Calculations on S substituting for O near the interface of amorphous HfO2 on single-layer WS2 (0.7 Å from interface 1 in a-HfO2, coordinated by 2 Hf) with HSE06+D3(BJ) (remark: one site in one model; a metastable level; this method missed its lab check) yield a +1/0 transition energy above the valence-band top of single-layer WS2 of 0.33 eV, an E_C − ε(+1/0) for monolayer WS2 of 1.74 eV, a thermodynamic transition level ε(+1/0) relative to the valence band maximum of amorphous HfO2 of 1.59 eV and a trap level (+1/0) below E_C of a-HfO2 of 3.96 eV.